- AsBeGaTe [Pmn21], (010)-oriented surface, against: water: band alignment (HSE06, as a correction to r2SCAN+rVV10) CBM energy above the H⁺/H₂ level at pH 7 (HSE06) 0.87 eV, VBM offset below the O₂/H₂O redox level at pH 7 (HSE06) 0.11 eV, limiting overpotential available for splitting neutral water on the most stable crystal face at the HSE06 level 0.11 eV